Calculated properties

r²SCAN molecular dynamics run on Cl-modified Si(100) (8.5 Cl atoms/nm² added to the clean p(2×2) buckled-dimer surface), recoil ejection of SiCl2 from the surface, recoil: 6.226 eV to whole SiCl₂, direction: outward normal, Si-Si bonds to surface: 2, depth of group's Si below highest atom: 3.57 Å, cell: 1.18 nm², temperature: 0 K, one trajectory finished: upward displacement of the SiCl₂ after 401.81 fs = 3.52 Å, upward displacement of the SiCl₂ after 489.25 fs = 4.01 Å, upward displacement of the SiCl₂ after 572.72 fs = 4.51 Å